DFT results

Within r²SCAN+U, LiV2O5 in Pnma is found to have a bulk modulus of 74 GPa.
perovskite erbium manganite was studied in r²SCAN+U, where its bulk modulus equals 181 GPa.
Within r²SCAN, TaWMn3Ge in P63mc is found to have a bulk modulus of 210 GPa.
Within r²SCAN, Ba4Mn2TaSbO11F in I41md is found to have a bulk modulus of 141 GPa.